DFT results

1. near-interfacial H_i defect in an a-Al₂O₃/a-InGa₃Zn₂O₈ stack, host a-InGa₃Zn₂O₈, depth from interface 2: 3.0 Å, bonded neighbors: 1 O at q = +1, 1 Ga and 1 In at q = -1: HISS (remark: one site in one model; one charge is only metastable; the glass itself may hold the carrier; not converged with the cell's size; its depth differs with its charge; the same calculation in HSE06 missed its lab check) transition level above valence band of amorphous InGa3Zn2O8 (+1/-1) 4.43 eV